r²SCAN predicts that ThRhSi3 (thorium rhodium silicide) (space group I4mm) has a mass per unit volume of 7.93 g/cm³, a formation energy with respect to competing phases of -11 meV/atom, an energy of cohesion of 5.90 eV atom⁻¹ and an electronic DOS g(E_F) of 0.31 per eV per atom.
r2SCAN+rVV10 predicts that B2 Na1 S6 Tl1 (space group P1) has a mass per unit volume of 3.51 g/cm³, a formation energy with respect to competing phases of 18 meV/atom and an energy of cohesion of 4.04 eV atom⁻¹.
r2SCAN+rVV10 gives ThO(CO3) (space group Pmm2) a mass per unit volume of 5.44 g/cm³ and an energy of cohesion of 7.03 eV atom⁻¹.
r2SCAN+rVV10 predicts that Cl3 Sc2 Se3 Y1 (space group Pmmn) has a mass per unit volume of 3.69 g/cm³, a formation energy with respect to competing phases of 39 meV/atom and an energy of cohesion of 5.01 eV atom⁻¹.
r2SCAN+rVV10 gives the Ba-Pb compound Ba4Pb3 (space group I-43d) a mass per unit volume of 6.58 g/cm³, a formation energy with respect to competing phases of 173 meV/atom, an energy of cohesion of 3.20 eV atom⁻¹ and an electronic DOS g(E_F) of 1.16 per eV per atom.
r²SCAN predicts that Sr2Al2SnSi (strontium aluminum tin silicide) (space group Imm2) has a mass per unit volume of 3.84 g/cm³, a formation energy with respect to competing phases of 42 meV/atom, an energy of cohesion of 3.59 eV atom⁻¹ and an electronic DOS g(E_F) of 0.39 per eV per atom.
r²SCAN gives Rb2In5As (rubidium indium arsenide) (space group P4/nmm) a mass per unit volume of 5.39 g/cm³, a formation energy with respect to competing phases of 46 meV/atom, an energy of cohesion of 2.36 eV atom⁻¹ and an electronic DOS g(E_F) of 0.35 per eV per atom.
r2SCAN+rVV10 predicts that iridium(III) iodide (IrI3) (space group Cmcm) (treated as non-magnetic) has a mass per unit volume of 7.41 g/cm³ and an energy of cohesion of 3.09 eV atom⁻¹. Experimentally, IrI3 (monoclinic, C2/m) has a density of 7.4 g/cm³.
r²SCAN predicts that N24 Si17 Ti1 (space group Pm) has a mass per unit volume of 3.22 g/cm³, a formation energy with respect to competing phases of 24 meV/atom and an energy of cohesion of 6.02 eV atom⁻¹.
r²SCAN gives AgTiF5 (space group Immm) a mass per unit volume of 3.77 g/cm³, a formation energy with respect to competing phases of 5 meV/atom and an energy of cohesion of 4.67 eV atom⁻¹.
r²SCAN predicts that calcium perrhenate (CaRe2O8) (space group P-3m1) has a mass per unit volume of 4.37 g/cm³, a formation energy with respect to competing phases of 17 meV/atom and an energy of cohesion of 5.79 eV atom⁻¹. Experimentally, CaRe2O8 (phase not stated) has a density of 4.94 g/cm³.
r2SCAN+rVV10 gives monoclinic copper germanium sulfide a mass per unit volume of 4.54 g/cm³, a formation energy with respect to competing phases of 8 meV/atom and an energy of cohesion of 4.01 eV atom⁻¹. When it is measured, the density is 4.36 g/cm³.
r2SCAN+rVV10 predicts that CsI2F (space group P4/mmm) has a mass per unit volume of 4.54 g/cm³, a formation energy with respect to competing phases of 26 meV/atom and an energy of cohesion of 2.62 eV atom⁻¹.
r²SCAN predicts that K2CuAlF6 (space group Fm-3m) has a mass per unit volume of 3.59 g/cm³, a formation energy with respect to competing phases of 79 meV/atom and an energy of cohesion of 4.47 eV atom⁻¹.
GGA-PBEsol gives Ra4AuHg2Tl (space group R-3m) a mass per unit volume of 9.74 g/cm³ and an electronic DOS g(E_F) of 0.68 per eV per atom.
r²SCAN gives potassium bismuth tungstate (KBiW2O8) (space group C2) a mass per unit volume of 7.35 g/cm³, a formation energy with respect to competing phases of 41 meV/atom and an energy of cohesion of 5.63 eV atom⁻¹. In the lab, KBiW2O8 (C2/c) shows a density of 7.51 g/cm³ (single crystal, calculated from the unit cell, X-ray density).
r2SCAN+rVV10 gives silver iodide (AgI) (space group P3m1) a mass per unit volume of 6.18 g/cm³, a formation energy with respect to competing phases of 40 meV/atom and an energy of cohesion of 2.54 eV atom⁻¹. Experiment gives AgI (cubic) a density of 5.67 g/cm³. Experiment gives AgI (phase not stated) a cohesive energy of 453.23 kJ/mol (enthalpy of atomisation at 298.15 K).
r2SCAN+D4 predicts that Li3AuS2 (space group Ibam) has a mass per unit volume of 4.63 g/cm³ and a formation energy with respect to competing phases of -5 meV/atom.
r²SCAN predicts that the Re-Rh-Pt compound ReRhPt (space group I4mm) has a mass per unit volume of 18.51 g/cm³, a formation energy with respect to competing phases of 10 meV/atom, an energy of cohesion of 6.33 eV atom⁻¹ and an electronic DOS g(E_F) of 0.66 per eV per atom.
r2SCAN+rVV10 predicts that PbSnTe4 (lead tin telluride) (space group P3m1) has a mass per unit volume of 7.25 g/cm³, a formation energy with respect to competing phases of 141 meV/atom, an energy of cohesion of 2.88 eV atom⁻¹ and an electronic DOS g(E_F) of 0.63 per eV per atom.
r2SCAN+rVV10 gives BiPdTe (bismuth palladium telluride) (space group P-3m1) a mass per unit volume of 9.61 g/cm³, an energy of cohesion of 3.44 eV atom⁻¹ and an electronic DOS g(E_F) of 0.417 per eV per atom. In experiments on BiPdTe (michenerite, P213), the density is 10 g/cm³.
GGA-PBEsol gives Ba3Ca4Pt (space group R-3m) a mass per unit volume of 3.71 g/cm³ and an electronic DOS g(E_F) of 1.11 per eV per atom.
r²SCAN gives cubic spinel zinc thioaluminate a mass per unit volume of 3.27 g/cm³, a formation energy with respect to competing phases of -27 meV/atom and an energy of cohesion of 4.13 eV atom⁻¹. In experiments on ZnAl2S4 (Fd-3m), the density is 3.25 g/cm³ (spinel, experimental density).
r²SCAN predicts that the Y-Ag-In compound Y2Ag2In (space group I4/mmm) has a mass per unit volume of 7.27 g/cm³, a formation energy with respect to competing phases of 14 meV/atom, an energy of cohesion of 3.71 eV atom⁻¹ and an electronic DOS g(E_F) of 0.50 per eV per atom.
r²SCAN gives HfNiH3 (hafnium nickel hydride) (space group Cmcm) a mass per unit volume of 10.45 g/cm³, a formation energy with respect to competing phases of -88 meV/atom, an energy of cohesion of 4.04 eV atom⁻¹ and an electronic DOS g(E_F) of 0.22 per eV per atom.
r2SCAN+rVV10 gives cotunnite-type stannous chloride a mass per unit volume of 4.01 g/cm³, a formation energy with respect to competing phases of -232 meV/atom and an energy of cohesion of 3.25 eV atom⁻¹. Experimentally, SnCl2 (Pnma) has a density of 3.9 g/cm³ (298 K) and a cohesive energy of 3.13 eV per atom (heats of formation).
r²SCAN predicts that ζ-vanadium pentoxide has a mass per unit volume of 3.46 g/cm³, a formation energy with respect to competing phases of 32 meV/atom and an energy of cohesion of 5.81 eV atom⁻¹. As measured, V2O5 (Pmmn) has a density of 3.357 g/cm³ and a cohesive energy of 5.56 eV per atom.
GGA-PBEsol gives AgCuO2 (silver copper oxide) (space group C2/m) a mass per unit volume of 7.12 g/cm³ and an electronic DOS g(E_F) of 0.32 per eV per atom.
r²SCAN gives MgTl3 (space group Imm2) a mass per unit volume of 9.67 g/cm³, a formation energy with respect to competing phases of 49 meV/atom, an energy of cohesion of 1.96 eV atom⁻¹ and an electronic DOS g(E_F) of 0.44 per eV per atom.
r²SCAN predicts that F6 K1 O5 Ta3 (space group P-62m) has a mass per unit volume of 5.47 g/cm³ and an energy of cohesion of 6.23 eV atom⁻¹.
r²SCAN predicts that ScAu2 (space group I4/mmm) has a mass per unit volume of 13.28 g/cm³, a formation energy with respect to competing phases of -94 meV/atom, an energy of cohesion of 4.47 eV atom⁻¹ and an electronic DOS g(E_F) of 0.34 per eV per atom.
r2SCAN+rVV10 gives F3 O3 Pb3 Rb1 (space group R3) a mass per unit volume of 7.28 g/cm³, a formation energy with respect to competing phases of 135 meV/atom and an energy of cohesion of 3.95 eV atom⁻¹.